DFT results

Crystal; Case; Theory; Product-state bond length of the newly formed Si–Ge bond [Å]; Product-state bond length of the newly formed H–Sn bond [Å]
otherwise H-terminated Ge(001)-(2×1); "reaction Si3H8(g) → SiH(SiH3)2* + H* (dissociative adsorption; SiH(SiH3)2 goes to the Ge atom and H to the Sn atom) at the two atoms of one dimer (bare Ge and bare Sn), A = 2.56 nm² per surface cell"; r2SCAN+rVV10; 2.40; 1.72